Q: What does optB86b-vdW on r2SCAN geometries give for Fe on W's site in WN (space group Pm-3m) (remark: not checked against measurements)?
A: The solution energy of Fe relative to bulk Fe and bulk W is 1.70 eV.

Task: estimate the r2SCAN+rVV10 result for H-saturated Ge(111) (one H bonded to each top Ge atom) after 3.2 HCl per nm² have been adsorbed (1.25 nm² cell) (remark: a rebuilt layer, which a real surface needn't reach; this method missed its lab check on level shifts).
Answer: E_HOMO of the slab's top half (vs. vacuum level) -5.11 eV and LUMO energy of the top half of the slab with respect to the vacuum level -4.18 eV

Task: estimate the rev-vdW-DF2 result for Ni(CH2CHCH2)2* on Ni/Si-terminated NiSi(111) precovered with 5.2 I*/nm² (1.16 nm² cell) (remark: the layer rearranges into a higher form than its reference, and a lower one may exist).
Answer: net atoms-in-molecules (AIM) charge of the adsorbate -1.22 e, adsorption-induced work function change -0.40 eV and maximum harmonic vibrational wavenumber of the adsorbate 3129 cm⁻¹

Q: What does DFT-PBEsol give for the band of the Si-O stretch of OH bonded to Si (mixed with the bend of OH bonded to Si; motion of the slab's own bonds; the lower in wavenumber of 2 such; one mode per cell) at the reacting site after the step Hf-O-H* + SiMe3(NMe2) → Hf-O-SiMe3* + HNMe2 (earlier: HfCl4 binds at O-H and loses Cl as HCl, then H2O replaces the grafted group's Cl with OH, releasing HCl (three times)) on hydroxylated α-cristobalite SiO2(101) (single silanols, 4.9 OH/nm²) (1.6 nm² cell) (remark: not checked against measurements; another conformer than in r2SCAN+rVV10; a dipole slope is far from the other methods'; the product may have lower forms)?
A: The IR intensity per cell with the field normal to the surface is 25 km/mol.